Simulation summary

[transition-state theory on rev-vdW-DF2//r2SCAN+rVV10 (no better than guessing on published processes)] Ru(0001) (clean) vs. a-SiO₂ (4.1 OH nm⁻²), initial uptake of MoOF4 with no inhibitor, P_prec = 10 Pa (remark: this method missed its lab check on sticking probabilities; first steps on ideal surfaces, not a film's selectivity; one patch of a glass that a learned potential made; the limits are for a further step that takes 1 s or no time; the slab has a lower form; this approach missed its lab check on selectivity; uptake on Ru(0001) may be too high): lower bound on the uptake rate on Ru(0001) relative to that on SiO₂ at 400 °C, as log10 = -1.1, lower bound on the uptake rate on Ru(0001) relative to that on SiO₂ at 550 °C, as log10 = -3.1, upper limit of log10 of the uptake rate on Ru(0001) over that on SiO₂ at 400 °C = 1.5, upper limit of log10 of the uptake rate on Ru(0001) over that on SiO₂ at 550 °C = 2.1